First-principles data

[HSE06 hybrid DFT] monoclinic YTiCu₃Pd₃ (space group #6) (remark: doubtful: the cell and its end members may not have kept one structure): energy of mixing from YTiPd6 and YTiCu6 in the Pmm2 structure = -45.12 meV/atom